## non-crystalline InGaZnO$_4$, Zn atom (neighbours O at 1.95, 1.98 and 2.02 Å; nearest metal Ga at 2.79 Å; 3.61 Å from the defect) at an O vacancy (charge +1; the missing O was bonded to 2 Ga and 1 Zn; nearest metals Ga at 2.3 Å, Zn at 2.7 Å, Ga at 3.2 Å, Ga at 3.3 Å and Zn at 3.5 Å)
HSE06 on r2SCAN geometries results
remark: not checked against measurements; a learned potential made the glass; the isotropic part lacks core polarization; this form is never the stable one in HSE06
isotropic part of the ⁶⁷Zn hyperfine interaction: 207 MHz
⁶⁷Zn hyperfine tensor eigenvalue closest to zero: 196 MHz
intermediate-magnitude ⁶⁷Zn A-tensor principal component: 200 MHz
zinc-67 principal hyperfine parameter A of largest magnitude: 225 MHz